low-density amorphous InGaZnO4 (4.75 g/cm³), O atom (bonded to 3 In and 1 Zn; 3.17 Å from the defect) at interstitial H (charge +1; as a hydroxyl; nearest metals Zn at 2.5 Å, Ga at 2.6 Å, Zn at 2.6 Å, In at 2.6 Å and In at 2.8 Å); LAK on r2SCAN geometries (remark: such values missed their lab check; a learned potential made the glass); electric quadrupole coupling constant C_Q of the O-17 nucleus -0.81 MHz
amorphous oxide with a metal composition of In:Ga:Zn = 1:3:2, O atom (bonded to 3 Ga; 2.84 Å from the defect) at an O vacancy holding two H (charge +2; as one H on metal and a hydroxyl; the missing O was bonded to 2 Ga and 1 Zn; nearest metals Ga at 1.9 Å, Ga at 2.0 Å, Zn at 2.9 Å, Ga at 3.3 Å and Ga at 3.3 Å); LAK on r2SCAN geometries (remark: such values missed their lab check; a learned potential made the glass); electric quadrupole coupling constant C_Q of the O-17 nucleus 5.54 MHz
amorphous oxide of In and Zn in the atomic ratio 1:1, O atom (bonded to 2 In and 2 Zn; 2.57 Å from the defect) at an O vacancy holding one H (charge -1; as H on metal; the missing O was bonded to 1 In and 3 Zn; nearest metals Zn at 1.8 Å, Zn at 2.1 Å, In at 2.2 Å, Zn at 2.4 Å and Zn at 3.3 Å); r2SCAN (remark: such values missed their lab check; a learned potential made the glass; it may ionize in a larger cell; metals trap two of the electrons, and in HSE06 such forms are almost never as stable as charge +1); electric quadrupole coupling constant C_Q of the O-17 nucleus 1.64 MHz; asymmetry η_Q of the quadrupole coupling tensor 0.66
amorphous oxide with a metal composition of In:Ga:Zn = 1:1:2, O atom (bonded to 1 Ga and 2 Zn; 3.47 Å from the defect) at an O vacancy (charge 0; the missing O was bonded to 1 Ga and 2 Zn; nearest metals Ga at 1.5 Å, Zn at 1.6 Å, Zn at 2.0 Å, Zn at 3.5 Å and Zn at 3.6 Å); HSE06 on r2SCAN geometries (remark: such values missed their lab check; a learned potential made the glass); electric quadrupole coupling constant C_Q of the O-17 nucleus 5.17 MHz